formula & space group & system & method & remark & result \\
\hline
V2CrS6 & P-1 & - & LDA & - & density of states within about 0.4 eV of the Fermi level 0.574 states/eV per atom; spin polarisation near the Fermi level -9.43 %; largest spin moment on one atom 1.999 μB \\
Nb2Si25C27 & No. 160 & two widely spaced dopants & r²SCAN0 & doubtful: the moment doesn't fit the electron count, so bands are partly filled on this k-mesh & theoretical widest gap near the Fermi level 2.632 eV; theoretical gap between filled and empty levels 0.000 eV; net spin moment of the cell 1.25 μB; largest spin moment on one atom 0.475 μB \\